formula, symmetry, method, bulk modulus [GPa]
HfZr2Ti3Nb3Pd3, Cmm2, GGA-PBEsol, 151
V4AuSiC2, P-6m2, GGA-PBEsol, 216